{"formula": "Li3ScCd4", "sg": "P4/mmm", "xc": "r²SCAN", "ε2 at 0.5 eV excluding the intraband (Drude) term": 84, "ε2 at 0.75 eV excluding the intraband (Drude) term": 35, "ε2 at 1 eV excluding the intraband (Drude) term": 24, "ε2 at 1.25 eV excluding the intraband (Drude) term": 21, "ε2 at 1.5 eV excluding the intraband (Drude) term": 15, "ε2 at 2 eV excluding the intraband (Drude) term": 13}
{"formula": "La5Ni2Au5", "sg": "C2/m", "xc": "r²SCAN", "ε2 at 3 eV excluding the intraband (Drude) term": 7.7, "ε2 at 5 eV excluding the intraband (Drude) term": 6.4}
{"formula": "TiNbC2", "sg": "R-3m", "xc": "r²SCAN", "ε2 at 0.5 eV excluding the intraband (Drude) term": 18, "ε2 at 0.75 eV excluding the intraband (Drude) term": 8.9, "ε2 at 1 eV excluding the intraband (Drude) term": 7.1, "ε2 at 1.25 eV excluding the intraband (Drude) term": 7.1, "ε2 at 1.5 eV excluding the intraband (Drude) term": 7.9, "ε2 at 2 eV excluding the intraband (Drude) term": 8.1}
{"formula": "RuPt4", "sg": "I4/m", "xc": "r²SCAN", "ε2 at 3 eV excluding the intraband (Drude) term": 13, "ε2 at 5 eV excluding the intraband (Drude) term": 4.3}